Simulation summary

With r2SCAN+SOC, we obtain for a (10-10)-oriented surface of MgBa2F6 (space group P-3m1, No. 164) (14.9 Å film) (remark: doubtful: it includes the strain energy of another functional's geometry) a surface energy per unit area of 0.71 J m⁻².
Calculations on a (100)-oriented surface of Bi2RbCsS4 (space group C2, No. 5) (15.7 Å film) with PET-MAD-S 1.6 (machine-learned potential) yield a surface energy per unit area of 0.21 J m⁻².
With HSE06, we obtain for SnSe (space group I4/mmm, No. 139) (remark: doubtful) a calculated E_gap of 0.38 eV. Experimentally, SnSe (B29, Pnma) has a band gap of 0.88 eV.
Calculations on Cr replacing vanadium (Cr_V) in V2MgP2O10 (space group C2/m, No. 12) (1 in 6) with r2SCAN yield a ΔE_sub of 2.12 eV.
With N12-SX, we obtain for the (100) surface of Y2Pd2Au (space group P4/mbm) (7.4 Å film) (remark: doubtful) an average DOS within approximately ±0.2 eV of the Fermi level of 0.348 states/eV per atom.
With MS2, we obtain for Re replacing As (Re_As) (6-fold site) in As2Se3 (space group C2/m, No. 12) (1 in 12) (remark: doubtful: it includes the strain energy of another functional's geometry) a ΔE_sub of 1.04 eV.
Calculations on a neutral missing Pd atom (v_Pd) in Ga4Pd3Pt (space group R3, No. 146) (32-atom cell) with HSE06 yield an average DOS within approximately ±0.4 eV of the Fermi level of 0.231 states/eV per atom.
With PBEsol, we obtain for Ge replacing Cu (Ge_Cu) in CdCu2SiS4 (space group Pmn21, No. 31) (1 in 8) a calculated widest DOS gap near the Fermi level E_F of 1.026 eV and a calculated energy separation between the highest filled and lowest empty states of 0.000 eV. Experiment gives undoped CdCu2SiS4 (orthorhombic, Pmn21) a band gap of 2.45 eV.
Calculations on the (110) surface of HfCoNiIn (space group F-43m) (8.7 Å film) with HSEsol (remark: doubtful) yield a work function of 4.45 eV.
Calculations on a neutral H interstitial (H_i) in ZnCu2Pd9 (space group P4/mmm, No. 123) (48-atom cell, from the pure elements) with PBEsol yield an energy of formation of -0.24 eV.
With PBEsol, we obtain for Sc5SiS5 (space group C2/m, No. 12) a ΔE_f of -1.81 eV/atom.
With r2SCAN+D4, we obtain for a (11-20)-oriented surface of Al2B3P4As (space group R3m, No. 160) (3.5 Å film) a valence band maximum below the vacuum level of 5.53 eV.
With HSE06, we obtain for Hf replacing Ca (Hf_Ca) in CaBa3 (space group C2/m, No. 12) (1 in 8) an average DOS within approximately ±0.4 eV of the Fermi level of 1.408 states/eV per atom.
With PBEsol, we obtain for a (001)-oriented surface of Ba5Sb4 (space group Cmce, No. 64) (4.5 Å film) a surface energy per unit area of 0.48 J m⁻².
Calculations on CuNiPdLa2 (space group P21/m, No. 11) with HSEsol yield an average DOS within approximately ±0.2 eV of the Fermi level of 0.526 states/eV per atom.
Calculations on neutral Rh on the Yb site (Rh_Yb) in C15 Rh2Yb (24-atom cell) with r2SCAN (remark: doubtful; 4f moments left out) yield a total magnetization of the cell of 2.762 μ_B.